DFT results

Calculations on a V_O complex with 2 N replacing 2 neighboring O, near the a-Al2O3/a-InGaZn4O7 interface (0.1 Å into the amorphous Al2O3 from interface 1) with HISS (remark: one site in one model; shallow levels aren't counted; involves a charge at which two N have bonded as N2 or its anion; the defect moves or rebonds away from this site; includes a wider rearrangement of the stack) yield a preferred charge state for a Fermi level at the valence band top of amorphous InGaZn4O7 of 6 e.

Calculations on SrZrO3 perovskite (1 Ga replacing Zr, 1 H interstitial, 8-f.u. cell) (lowest arrangement found, stress-free, space group P1, pseudocubic axes a ≤ b ≤ c, single domain at 0 K and fixed strain) with DFT (LDA) (remark: not checked against measurements; the cell is polar, so this may be a frozen ferroelectric's response) yield an effective dielectric constant along the c axis over a ±1 MV/cm field range of 35.1, an induced polarization P_ind at E = 1 MV/cm (along c, stiffer polarity) of 3.00 μC/cm2, an energy-storage density W at E = 1 MV/cm (E ∥ c, stiffer polarity) of 1.50 J/cm³, an induced polarization at 1 MV/cm in the softer direction along the c axis of 3.04 μC/cm2 and a capacitive energy density at a c-axis field of 1 MV/cm (dielectrically softer polarity) of 1.53 J/cm³.

With B3LYP-D4/C-PCM, we obtain for the Si(OSiH3)(OH)2-OH cluster model of SiO2 at the second transition state of H3PO4-mediated Si–O bond hydrolysis in water (3 further explicit waters, etchant at 1 mol/L, associative path; at this point: Si-O breaks and 2 H transfers) a Si(central)–O(leaving) bond length of 1.953 Å and an absolute value of the imaginary frequency of 543 cm-1.

Calculations on wurtzite ZnO with Na on 16.7% of the cation sites and In on 16.7% of the cation sites (stress-free, one quasi-random Zn32Na8In8O48 cell) with r²SCAN+rVV10 (remark: the same calculation in HSE06 missed its lab check) yield a calculated E_gap (counting any defect levels) of 0.44 eV.

Calculations on the S_O defect near the amorphous HfO2/1L MoS2 interface (0.9 Å into the amorphous HfO2 from interface 2, at a site bonded to 3 Hf) with HISS (remark: one site in one model; shallow levels aren't counted; a nearby site is lower; a lower state of another sort isn't counted; includes a wider rearrangement of the stack; a more oxidized form may be more stable) yield a thermodynamically stable charge state for a Fermi energy at the VBM of single-layer MoS2 of 6 e and an energetically most favourable defect charge with the Fermi level at the CB edge of a single MoS2 layer of 0.00 e.

With rev-vdW-DF2, we obtain for (Fe_MoV_Se) pair in suspended monolayer 2H-MoSe2 (remark: its spin or shape changed in this method; not checked against measurements) a formation energy when neutral (from bcc Fe, bcc Mo and solid Se) of 4.18 eV.

Calculations on the aqueous half-reaction [TiOCl3(H2O)2]⁻ + H⁺ + e⁻ ⇌ [TiCl3(OH)(H2O)2]⁻ with ωB97M-V/SMD//B3LYP-D4 with 12 explicit outer waters (remark: the method's mean absolute error on like measurements is 0.19 V) yield a standard electrode potential vs SHE of 0.35 V.

With r²SCAN ΔSCF on r²SCAN+rVV10 geometries, we obtain for an O atom (in CH2O2; bonded to H and C) of reacted HCOOH (inserted into a surface Si-Si bond) on Si(100)-(2×1), with one NH2 and one H on each dimer, and every NH2 on the same side of the row (coverage 0.85 per nm²) (remark: not checked against measurements; other products may be lower) an O 1s binding energy shift relative to O bonded to H and C in gas-phase HCOOH of -3.94 eV, an initial-state contribution to the O 1s core-level shift relative to O bonded to H and C in gaseous HCOOH of -1.35 eV and a core-hole screening contribution to the O 1s binding-energy shift relative to O bonded to H and C in gaseous HCOOH of -2.59 eV.